r²SCAN run on N2 Nb1 Ta1 (space group Pc) (remark: doubtful) finished: CBM effective mass = 0.48 mₑ
PBEsol run on In3As2Sb (space group P3m1), (11-20) surface, 8.8 Å film finished: ionization potential = 4.79 eV
PBEsol run on Ag1 Al1 Au1 (space group R3m), (11-20) surface, 4.4 Å thick finished: vacuum work function = 4.68 eV
PBEsol run on quartz-type germania, neutral vacancy on the Ge sublattice, cell size N_atoms = 27 finished: total spin magnetic moment of the cell = 4 Bohr magnetons
PBEsol run on O6 Sn2 Ti1 Zr1 (space group P4mm) finished: hole conductivity effective mass (directional harmonic mean) = 0.476 mₑ, ω_max(Γ) of the simulation cell = 770.1 cm^-1
BLYP run on orthorhombic dimolybdenum carbide, (010) surface, 12.1 Å thick finished: density of states within about 0.2 eV of the Fermi energy = 0.649 states/eV per atom
PBEsol run on HfZrTi2O8 (space group P2) finished: average distance between Zr and its 6 nearest neighbours = 2.072 Å, average distance between Hf and its 6 nearest neighbours = 2.068 Å
PET-MAD-S 1.6 (machine-learned potential) run on galena (lead(II) sulfide), (110) surface, 6.4 Å thick finished: surface energy per unit area = 0.68 J m⁻²